First-principles data

Formula; Space group; System; Method; Remark; Result
ScV2B6(10-10) surface; No. 191; slab thickness = 4.5 Å; r²SCAN+D3(BJ)-ATM; -; density of states within about 0.2 eV of the Fermi level 0.528 states/eV per atom
TaW2Mo4; I4mm; (110) surface, 11.1 Å film; HSE06; doubtful; density of states within about 0.2 eV of the Fermi level 0.545 states/eV per atom
MgHf2Ir3(101) surface; No. 123; slab thickness = 6.0 Å; MS0; -; density of states within about 0.2 eV of the Fermi level 0.601 states/eV per atom
LuCuSi; P63/mmc; -; PBEsol; -; density of states within about 0.2 eV of the Fermi level 0.378 states/eV per atom
Sc3CoZn2(110) surface; No. 123; slab thickness = 9.0 Å; PBEsol; -; density of states within about 0.2 eV of the Fermi level 0.810 states/eV per atom
Ca2PdIn(110) surface; No. 123; slab thickness = 9.9 Å; r²SCAN+SOC; -; density of states within about 0.2 eV of the Fermi level 0.428 states/eV per atom
Ti4Nb2Mo; -; (001) film, t_film ≈ 12 Å, surface ∥ parent {11-20}_hex, Cr replacing the outermost Nb; HSE06; -; density of states within about 0.2 eV of the Fermi level 0.898 states/eV per atom
IrIn2O6(001) surface; No. 136; slab thickness = 14.7 Å; LDA; -; "density of states within about 0.2 eV of the Fermi level 0.679 states/eV per atom; largest spin moment on one atom 0.001 μB"
Al; P4132; (001) surface, 10.4 Å film; PBEsol; -; density of states within about 0.2 eV of the Fermi level 0.415 states/eV per atom
Mg3Y3CuGe2; P-62m; (10-10) surface, 6.2 Å film; r²SCAN+D3(BJ); doubtful; density of states within about 0.2 eV of the Fermi level 0.554 states/eV per atom
Pt4Sn; No. 87; -; MS0; -; density of states within about 0.2 eV of the Fermi level 0.825 states/eV per atom
AsP; No. 12; sheet, 5 monolayers; HSE06+D3(BJ); -; density of states within about 0.2 eV of the Fermi level 0.082 states/eV per atom